Formula; Case; Method; Remark; Co 2p3/2 chemical shift referenced to the substrate's own Co 2p3/2 line [eV]
pristine cobalt (0001) substrate; "surface Co atom (bonded to 9 Co, and to O of the adsorbate; 0.1 Å above the adsorbate-free surface's top heavy atom) beside intact adsorbed tricarbonyl(1,3-cyclohexadiene)ruthenium, θ = 1.19 nm⁻²"; PBEsol ΔSCF on r2SCAN+rVV10 geometries; "its lab check passed, but had no case like this; about the mean of a spin-split line"; -0.24